Computed values

Arsenic substituting for tin (As_Sn) in K2 Nb1 O6 Sn1 in Fm-3m, no. 225 (1 of 4 replaced) was studied in HISS, where its electronic density of states near the Fermi level (within about 0.4 eV) equals 0.262 states/eV per atom. Within HSE06 hybrid DFT, magnesium substituting for indium (Mg_In) in Bi2 Cu1 In2 in C2/c, no. 15 (1 of 12 replaced) is found to have an electronic density of states near the Fermi level (within about 0.4 eV) of 0.334 states/eV per atom. Within OFR2, a neutral sulfur vacancy (V_S) (site 2 of 5) in S5 Se3 Sn3 Ti1 in P1, no. 1 (cell size N_atoms = 24) is found to have an electronic density of states near the Fermi level (within about 0.4 eV) of 0.146 states/eV per atom. Within OFR2, L13 Pt₃Cu is found to have an electronic density of states near the Fermi level (within about 0.4 eV) of 0.980 states/eV per atom. Within DFT-LDA, calcium substituting for strontium (Ca_Sr) (site 1 of 2) in Sb5 Sr8 Te1 in I-4, no. 82 (1 of 16 replaced) is found to have an electronic density of states near the Fermi level (within about 0.4 eV) of 0.555 states/eV per atom. S7 Ta2 Te1 W2 in P3m1, no. 156 was studied in optB88-vdW, where its electronic density of states near the Fermi level (within about 0.4 eV) equals 0.361 states/eV per atom. Within r²SCAN+SOC, tungsten substituting for hafnium (W_Hf) in Al2 Ca1 Cu4 Hf1 in P-6m2, no. 187 (1 of 4 replaced) is found to have an electronic density of states near the Fermi level (within about 0.4 eV) of 0.379 states/eV per atom. A neutral Ta vacancy (site 2 of 2) in Ta2WVS8 in Pmm2 (24-atom cell) was studied in DFT (PBEsol), where its electronic density of states near the Fermi level (within about 0.4 eV) equals 0.531 states/eV per atom, its total magnetic moment per cell equals 0.000 μ_B and its maximum atom-resolved spin moment equals 0.000 μ_B. Within r2SCAN meta-GGA, In substituting for Pd in Pd2Sn3 in P63/mmc (1 in 12) is found to have an electronic density of states near the Fermi level (within about 0.4 eV) of 0.365 states/eV per atom. Cl substituting for S in Sc4As2SeS in P2/m (1 in 4) was studied in DFT-LDA, where its electronic density of states near the Fermi level (within about 0.4 eV) equals 0.449 states/eV per atom. Within DFT (PBEsol), molybdenum substituting for tin (Mo_Sn) in NiAs-type AuSn (1 of 16 replaced) is found to have an electronic density of states near the Fermi level (within about 0.4 eV) of 0.414 states/eV per atom, a DOS spin polarization near EF of 3.17 %, a total magnetic moment per cell of 3.291 μ_B and a maximum atom-resolved spin moment of 2.332 μ_B. A neutral yttrium antisite on the germanium site (Y_Ge) (site 2 of 3) in Cu3 Ga1 Ge4 Y2 in P-4m2, no. 115 (cell size N_atoms = 30) was studied in rev-vdW-DF2, where its electronic density of states near the Fermi level (within about 0.4 eV) equals 0.363 states/eV per atom. A neutral nickel antisite on the copper site (Ni_Cu) in Cu4 Ni1 Zr1 in F-43m, no. 216 (cell size N_atoms = 24) was studied in r2SCAN meta-GGA, where its electronic density of states near the Fermi level (within about 0.4 eV) equals 0.499 states/eV per atom. Within r²SCAN+D3(BJ), phosphorus substituting for oxygen (P_O) (next to 2 Cu) in Ca2 Cu1 O3 in Immm, no. 71 (1 of 15 replaced) (remark: doubtful: the average over energy may be far from the value at the Fermi level itself, and can even change the other way) is found to have an electronic density of states near the Fermi level (within about 0.4 eV) of 0.198 states/eV per atom. Within r²SCAN+SOC, gallium substituting for boron (Ga_B) in B1 La1 Ni4 in P6/mmm, no. 191 (1 of 6 replaced) is found to have an electronic density of states near the Fermi level (within about 0.4 eV) of 0.585 states/eV per atom. Within DFT (PBEsol), rhodium substituting for titanium (Rh_Ti) in Au2 Ti1 in I4/mmm, no. 139 (1 of 9 replaced) is found to have an electronic density of states near the Fermi level (within about 0.4 eV) of 0.750 states/eV per atom, a DOS spin polarization near EF of 8.89 % and a maximum atom-resolved spin moment of 0.292 μ_B.